First-principles data

Formula  System  Functional  net intrinsic atomic orbital charge of the outer-sphere water molecules [e]
[ScF₃(OH)(H₂O)₂]⁻(aq)  octahedral structure, 2S + 1 = 1  ωB97M-V/SMD//B3LYP-D4 with 12 explicit outer waters  -0.12